Calculations on LaMg2PtSn in I4mm with r²SCAN yield a nearest neighbours (Pt–Sn) of 2.68 Å, a nearest neighbours (Mg–Pt) of 2.69 Å and a nearest neighbours (La–Sn) of 3.37 Å.

With r2SCAN+rVV10, we obtain for CsKTiSeS2 in C2/m a nearest neighbours (Ti–S) of 2.19 Å, a nearest neighbours (Ti–Se) of 2.34 Å, a nearest neighbours (K–S) of 3.19 Å and a nearest neighbours (Cs–S) of 3.51 Å.

Calculations on V5NiRh4 in Pmmm with r²SCAN yield a nearest neighbours (V–V) of 2.52 Å, a nearest neighbours (Ni–Rh) of 2.59 Å and a nearest neighbours (V–Rh) of 2.62 Å.

With r²SCAN, we obtain for Ca2Cu4GaGe3 in P-4m2 a nearest neighbours (Cu–Ge) of 2.40 Å, a nearest neighbours (Cu–Ga) of 2.47 Å and a nearest neighbours (Ca–Ge) of 3.12 Å.

Calculations on HfCoPtZn in F-43m with r²SCAN yield a nearest neighbours (Co–Zn) of 2.70 Å, a nearest neighbours (Hf–Co) of 2.70 Å and a nearest neighbours (Hf–Pt) of 2.70 Å.

Calculations on Au4InSb3 in Cmmm with r²SCAN yield a nearest neighbours (Au–In) of 2.84 Å and a nearest neighbours (Au–Sb) of 2.84 Å.

Calculations on Y4Pd2O in P21/m with r²SCAN yield a nearest neighbours (Y–O) of 2.20 Å and a nearest neighbours (Y–Pd) of 2.84 Å.

Calculations on La2Ir4PdGe3 in P-4m2 with r²SCAN yield a nearest neighbours (Ir–Ge) of 2.44 Å, a nearest neighbours (Ir–Pd) of 2.61 Å and a nearest neighbours (La–Ir) of 3.16 Å.

With r²SCAN, we obtain for Sc2PtGa in P21/m a nearest neighbours (Sc–Pt) of 2.67 Å and a nearest neighbours (Pt–Ga) of 2.77 Å.

Calculations on mercuric iodate (Hg(IO3)2) in P21 with r2SCAN+rVV10 yield a nearest neighbours (I–O) of 1.81 Å and a nearest neighbours (Hg–O) of 2.22 Å.

Calculations on ZnMnCl4 in P2/m with r2SCAN+U+rVV10 yield a nearest neighbours (Zn–Cl) of 2.46 Å and a nearest neighbours (Mn–Cl) of 2.53 Å.

With r2SCAN+rVV10, we obtain for C9H4BrN3S2 in P21/c a nearest neighbours (C–H) of 1.08 Å, a nearest neighbours (C–N) of 1.33 Å, a nearest neighbours (C–C) of 1.37 Å, a nearest neighbours (N–S) of 1.61 Å, a nearest neighbours (C–S) of 1.70 Å and a nearest neighbours (C–Br) of 1.88 Å.

Calculations on Y2CoIrSi4 in Amm2 with r²SCAN yield a nearest neighbours (Co–Si) of 2.20 Å, a nearest neighbours (Ir–Si) of 2.33 Å and a nearest neighbours (Y–Si) of 3.01 Å.

With r²SCAN, we obtain for Fe2CoZnC in C2/m a nearest neighbours (Co–C) of 1.89 Å, a nearest neighbours (Fe–C) of 1.91 Å and a nearest neighbours (Co–Zn) of 2.64 Å.

With r2SCAN+rVV10, we obtain for Rb3SbS3 in P213 a nearest neighbours (Sb–S) of 2.44 Å and a nearest neighbours (Rb–S) of 3.26 Å.

With r²SCAN, we obtain for Ba2Rh2In3 in C2/m a nearest neighbours (Rh–In) of 2.72 Å and a nearest neighbours (Ba–Rh) of 3.08 Å.